Simulation summary

DFT (PBEsol) run on Hf₅Mo₅Ge₆ (hafnium molybdenum germanide) (No. 150), substitutional Bi on the Ge site (next to 2 Ge, 5 Hf and 4 Mo), 1 of 12 replaced (remark: doubtful: the average over energy may be far from the value at the Fermi level itself, and can even change the other way) finished: near-Fermi-level density of states (DOS, window half-width ≈ 0.4 eV) = 0.676 states/eV per atom
HSE06 hybrid DFT run on SrRu2GeP (I4mm), neutral Ge interstitial, 25-atom cell, from the pure elements (remark: doubtful: it includes the strain energy of another functional's geometry) finished: E_f = 3.0 eV
r2SCAN meta-GGA run on YVO4 (I41/amd), K substituting for Y, 1 in 6 (remark: doubtful) finished: net spin magnetic moment per cell = 0.446 μ_B, largest single-site spin moment (m_max) = 0.105 μ_B
HSE06 hybrid DFT run on Pd-Sn compound Pd₅Sn (No. 155), neutral Sn vacancy, in the tin-rich limit, using a cell of 24 atoms (remark: doubtful: it includes the strain energy of another functional's geometry) finished: E_f = 4.2 eV
DFT (PBEsol) run on Ni-Ag-Cu compound NiAgCu₂ (No. 160), (112̄0) surface plane, t_film = 5.2 Å finished: E_vac − E_F = 4.5 eV
r²SCAN+D3(BJ)-ATM run on TiNbCAs (No. 164) finished: calculated bandgap energy = 0.0 eV
rev-vdW-DF2 run on Pd₃InAs (palladium indium arsenide) (No. 1), substitutional Ag on the In site (site 1 of 2), 1 of 6 replaced (remark: doubtful: it includes the strain energy of another functional's geometry) finished: energy of substitution = 1.1 eV
r2SCAN meta-GGA run on Sc₆SiS₅ (No. 12), substitutional In on the Si site, 1 of 4 replaced finished: near-Fermi-level density of states (DOS, window half-width ≈ 0.4 eV) = 0.432 states/eV per atom
r2SCAN meta-GGA run on La-Cu-In compound La₂CuIn₇ (No. 99), neutral In vacancy (site 2 of 5), supercell size: 30 atoms, reference: pure elements finished: E_f = -0.2 eV
HSE06 hybrid DFT run on Cd₅Zn₂Se₇ (cadmium zinc selenide) (No. 160), substitutional Bi on the Se site (site 3 of 7), 1 of 21 replaced finished: unit-cell parameter a = 7.415 Å, lattice constant b = 4.283 Å, c-axis lattice parameter = 24.48 Å, mean dopant–neighbour distance over the 4 closest atoms = 2.778 Å, relative change in volume per atom = 1.422 %
r2SCAN meta-GGA run on Cs₂KRhF₆ (cesium potassium rhodium fluoride) (No. 225) finished: calculated smallest valence-to-conduction band gap at the same k-point = 2.755 eV
r²SCAN+rVV10 run on PtPd₃Se₈ (platinum palladium selenide) (No. 12) finished: unit-cell parameter a = 9.901 Å, lattice constant b = 7.489 Å, c-axis lattice parameter = 8.158 Å
DFT-LDA run on In₂Ga₃AsSb₄ (No. 44), (010) surface plane, t_film = 6.6 Å (remark: doubtful) finished: E_vac − E_F = 4.6 eV
HISS+SOC run on Nb-Rh-Au compound Nb₂RhAu₂ (No. 71), (010) surface plane, t_film = 8.0 Å finished: E_vac − E_F = 4.6 eV
rVV10 run on InGa₇Te₂Se₆ (No. 1), substitutional S on the Te site (next to 1 Ga and 2 In), 1 of 4 replaced finished: calculated largest E_g near the Fermi energy = 0.229 eV, calculated energy gap between occupied and unoccupied states = 0.229 eV
HSE06 hybrid DFT run on Lu-Pb compound LuPb₂ (No. 139), (110) surface plane, t_film = 10.9 Å finished: calculated bandgap energy = 0.0 eV
SCAN run on Pb₂HfZrO₆ (lead hafnium zirconium oxide) (No. 148) finished: reciprocal of the direction-averaged inverse hole effective mass = 0.730 m₀, median ħω of optical transitions = 6.498 eV
r²SCAN+rVV10 run on Ta₃MoVSe₁₀ (tantalum molybdenum vanadium selenide) (No. 160), neutral Mo antisite on the Se site (site 9 of 10), simulation box of 45 atoms finished: near-Fermi-level density of states (DOS, window half-width ≈ 0.4 eV) = 0.331 states/eV per atom, largest single-site spin moment (m_max) = 1.205 μ_B
SOGGA run on Ni-Pt-Cu compound Ni₄Pt₄Cu (No. 139) finished: near-Fermi-level density of states (DOS, window half-width ≈ 0.4 eV) = 1.503 states/eV per atom, spin polarisation near the Fermi level = -42.15 %, largest single-site spin moment (m_max) = 0.677 μ_B
HSE06 hybrid DFT run on A15 V3Sn (Pm-3n), Ag substituting for V, 1 in 24 finished: near-Fermi-level density of states (DOS, window half-width ≈ 0.4 eV) = 0.646 states/eV per atom
HSE06 hybrid DFT run on Ti-Ru-Ga compound Ti₅Ru₄Ga (No. 123), (110) surface plane, t_film = 6.5 Å finished: E_vac − E_F = 4.7 eV
HSE06 hybrid DFT run on CdAs₂ (cadmium arsenide) (No. 33), neutral As vacancy (site 2 of 2), simulation box of 24 atoms finished: calculated largest E_g near the Fermi energy = 0.309 eV, calculated energy gap between occupied and unoccupied states = 0.000 eV; vs expt.: undoped CdAs2 (tetragonal, I4122): band gap = 1.0 eV
HSE06 hybrid DFT run on BaYP₂O₈ (No. 164), substitutional S on the P site, 1 of 6 replaced finished: energy of substitution = 0.2 eV
SevenNet-0 (machine-learned potential) run on AgCd2AlS4 (I-42m), Hg substituting for Al, 1 in 4 finished: energy of substitution = 3.3 eV
rev-vdW-DF2 run on Y-Ag-Zn compound Y₄AgZn (No. 123), (101) surface plane, t_film = 10.2 Å finished: near-Fermi-level density of states (DOS, window half-width ≈ 0.2 eV) = 1.426 states/eV per atom
DFT (PBEsol) run on Pd₄GeSi₃ (No. 6), substitutional Ni on the Si site (site 3 of 3), 1 of 12 replaced finished: energy of substitution = 0.7 eV
r²SCAN-L run on MoAl5 (C2/c), Sr substituting for Mo, 1 in 6 finished: near-Fermi-level density of states (DOS, window half-width ≈ 0.4 eV) = 0.312 states/eV per atom
r2SCAN meta-GGA run on CePd₂Si₂ (cerium palladium silicide), (100) thin film, t ≈ 8 Å, outermost Ce atoms replaced with Ca (remark: doubtful) finished: spin polarisation near the Fermi level = 18.68 %, largest single-site spin moment (m_max) = 0.751 μ_B
HSE06 hybrid DFT run on InTe (indium telluride) (No. 140), substitutional Sr on the In site (4-fold site), 1 of 16 replaced (remark: doubtful: it includes the strain energy of another functional's geometry) finished: energy of substitution = -1.8 eV
MACE-MPA-0 (machine-learned potential) run on Cd₃ZnSe₄ (cadmium zinc selenide) (No. 6), neutral Se vacancy (site 1 of 4), supercell size: 32 atoms, reference: pure elements finished: E_f = 2.6 eV
v2-sregTM run on Au2Cu8Ge, (100) film, about 13 Å thick (on the ordered crystal's own axes) finished: near-Fermi-level density of states (DOS, window half-width ≈ 0.2 eV) = 0.346 states/eV per atom
vdW-DF3-opt1 run on GaAlSeS (No. 156), two-dimensional (2D) nanosheet, 4 layers thick (remark: doubtful) finished: ionization potential (IP) = 3.8 eV